Simulation summary

When Cd3Mg3TeS3Se2 in Cm is calculated with DFT-r2SCAN, the electron effective mass is 0.20 m_e.
We ran DFT-HSE06 on CaMoSe4 in I41/a and found that its electron effective mass is 0.67 m_e.
We ran DFT-PBEsol on SrMgO4 in C2 (under biaxial strain of +1.5% in the (100) plane) and found that its electron effective mass is 1.31 m_e.
We ran HSE06+D3 on selenium monosulfide (SeS) in P1 (under an applied pressure of 6 GPa) and found that its electron effective mass is 0.77 m_e.
When Cd3Hg2SeTe4 in R3m is calculated with DFT-r2SCAN (remark: doubtful: the gap is so narrow that the bands may be inverted), the electron effective mass is 0.03 m_e.
We ran MS-PBEl on carbon dioxide (CO2) in C2221 and found that its electron effective mass is 1.91 m_e.
We ran GFN1-xTB (tight binding) on 3R-molybdenum diselenide (+2% [0001] uniaxial strain, lateral dimensions fixed) (remark: doubtful: it relaxed to a cell whose proportions differ from the given one's by over 8%) and found that its electron effective mass is 0.94 m_e. Experimentally, MoSe2 (P63/mmc) has an electron mass of 0.8 m_e (monolayer).
We ran r2SCAN+D3(BJ) on 36H-silicon carbide (under biaxial strain of -1.5% in the (0001) plane) and found that its electron effective mass is 0.52 m_e. When unstrained SiC (phase not stated) is measured, the electron mass is 0.6 m_e.
We ran PBEsol+D3(BJ) on C4H6Te2 in Fdd2 (remark: doubtful) and found that its electron effective mass is 3.30 m_e.
When Ag2ZnSiS4 in Pc (-1.5% uniaxial strain along [010]) is calculated with DFT-HSE06, the electron effective mass is 0.23 m_e.
When CaZnAsI in R-3m (strained +1.8% in shear between [1-100] and [0001]) is calculated with r2SCAN+D4, the electron effective mass is 0.15 m_e.
When manganese sulfide (MnS) in I-4m2 is calculated with HSE03, the electron effective mass is 0.96 m_e.
We ran DFT-PBEsol on chalcostibite copper antimony disulfide (-3.6% [010] uniaxial strain, lateral dimensions fixed) and found that its electron effective mass is 0.89 m_e.
We ran DFT-PBEsol on Li7TaO6 in R3 (remark: doubtful: two programs disagree under PBEsol) and found that its electron effective mass is 2.40 m_e.
When Ba2Cu4Sn2SeS5Te2 in P1 is calculated with HLE16, the electron effective mass is 1.82 m_e.
When W2Mo2SSe7 in P3m1 (under biaxial strain of +1% in the (0001) plane) is calculated with GLLB-SC, the electron effective mass is 0.62 m_e.
We ran DFT-HSE06 on Sc3Ga2Al2N7 in R3m (+2.4% [11-20] uniaxial strain) (remark: doubtful) and found that its electron effective mass is 0.45 m_e.
We ran DFT-r2SCAN on Ta2Co2AlBi in I-42d and found that its electron effective mass is 0.97 m_e.
When Zr2N2BrI in Pmm2 is calculated with r2SCAN+D3(BJ), the electron effective mass is 0.47 m_e.
When PbGe2Cl6 in C2/m (-2% [100] uniaxial strain) is calculated with DFT-HSE06, the electron effective mass is 0.51 m_e.
When carbon disulfide (CS2) in P42/mnm (under an applied pressure of 2 GPa) is calculated with mBJ, the electron effective mass is 1.17 m_e.
When Al3N2P in Cmc21 is calculated with HSE12s, the electron effective mass is 0.37 m_e.
When CdMg4Se3Te2 in Cm is calculated with r2SCAN+rVV10, the electron effective mass is 0.19 m_e.
When C8H6N2O2Se4 in P-1 is calculated with mTASK (remark: doubtful), the electron effective mass is 0.88 m_e.
When PbB2HfO6 in R-3 is calculated with DFT-PBEsol, the electron effective mass is 0.68 m_e.
We ran DFT-r2SCAN on KAuH2S2 in Pm and found that its electron effective mass is 0.26 m_e.
When KBa2BiO5 in Immm (-1.5% biaxial strain in the (010) plane) is calculated with DFT (LDA), the electron effective mass is 0.63 m_e.
When red lead (Pb3O4) in Pbam (-0.5% [100] uniaxial strain) is calculated with DFT-PBEsol, the electron effective mass is 0.58 m_e.
We ran M06-SX on Ga4C2SSe in I-4 and found that its electron effective mass is 0.30 m_e.
We ran DFT-r2SCAN on LuSeO3F in P-1 and found that its electron effective mass is 1.80 m_e.
When C2H9N11O8 in C2/c (at 1.5 GPa) is calculated with rVV10 (remark: doubtful: two programs disagree under rVV10), the electron effective mass is 5.30 m_e.
When KNaSr2Cl6 in R3 (under biaxial strain of -1.6% in the (10-10) plane) is calculated with DFT-r2SCAN, the electron effective mass is 0.45 m_e.